Calculated properties

crystal & symmetry & theory & remark & top zone-centre optical mode [cm⁻¹] \\
\hline
Ca$_{2}$PF & Pmmn, orthorhombic & r²SCAN & without LO-TO splitting & 347 \\